Calculated properties

gas-phase formation of MoClI4 and HCl from MoCl2I3 and HI by protonolysis / ωB97M-V//ωB97X-D3(BJ) (remark: this method missed its lab check on activation energies) / H(TS) − H(separated reactants) at 298 K on the doublet (S = 1/2) surface 45.6 kJ mol⁻¹
ordered In0.25Al0.75P (P-43m), interstitial hydrogen atom (H_i), an ordered alloy, in the growth that favours it most, with chemical potentials relative to the elements of -0.71 eV for H / r2SCAN with HSE06 band edges (remark: a lower state may be missing; not checked against measurements) / defect formation energy ΔHD,q (q = +1, EF = EV) 0.80 eV / defect formation energy ΔHD,q (q = 0, EF = EV) 2.72 eV / defect formation energy ΔHD,q (q = -1, EF = EV) 3.54 eV / formation energy with the Fermi level at midgap 2.00 eV